First-principles data

With G₀W₀@r2SCAN, we obtain for BaSr3Zr4O12 (barium strontium zirconium oxide) [I4mm, tetragonal] a one-shot GW band gap of 5.36 eV.
With G₀W₀@r2SCAN, we obtain for InGa2AlO6 [Pna21] (atoms: as cut) a one-shot GW band gap of 4.97 eV.
Calculations on K2HgO2 (potassium mercury oxide) [I4/mmm, tetragonal] with G₀W₀@r2SCAN yield a one-shot GW band gap of 4.26 eV.
Calculations on InTeS [P2_1/c, monoclinic] with G₀W₀@r2SCAN yield a one-shot GW band gap of 0.70 eV.
Calculations on Cs2Zr(BO3)2 [R-3m, rhombohedral] with G₀W₀@r2SCAN yield a one-shot GW band gap of 6.23 eV.
Calculations on Na2Lu2B2TeO10 [P2_1/c, monoclinic] with G₀W₀@r2SCAN yield a one-shot GW band gap of 6.20 eV.
With G₀W₀@r2SCAN, we obtain for K3NaW2O8 (potassium sodium tungsten oxide) [C2/c, monoclinic] a one-shot GW band gap of 7.82 eV.
Calculations on Ba2MoO5 (barium molybdenum oxide) [Pnma, orthorhombic] with G₀W₀@r2SCAN yield a one-shot GW band gap of 3.85 eV.
Calculations on Cd2Nb2O7 [Fd-3m] with G₀W₀@r2SCAN yield a one-shot GW band gap of 3.60 eV.
When LiGaSe2 (Pna21) is measured, the band gap is 3.34 eV (single crystal, 298 K). Calculations on LiGaSe2 (lithium gallium selenide) [Pna2_1, orthorhombic] with G₀W₀@r2SCAN yield a one-shot GW band gap of 3.78 eV.
With G₀W₀@r2SCAN, we obtain for HoO(NO3) [Aem2, orthorhombic] (remark: 4f levels left out) a one-shot GW band gap of 5.92 eV.
With G₀W₀@r2SCAN, we obtain for IrSbSe4 [C2/m, monoclinic] a one-shot GW band gap of 0.98 eV.